Simulation summary

aqueous-phase oxidation of the Ge-Ge bond of GeH2(OH)-GeH3 (Ge cluster model) by H2O2 + HF, microsolvated by 3 additional waters, 1 M etchant with its components preassociated, oxidation via a stepwise route by ωB97M-V/C-PCM//B3LYP-D4 (remark: this method missed its lab check; probably too high, as this functional overestimates saddles with a long O-O bond) → Gibbs energy of the second transition state relative to the separated reactants (Ge-F forms, Ge-O forms, Ge-Ge breaks, O-O breaks and H transfer, 25 °C) 123.1 kJ/mol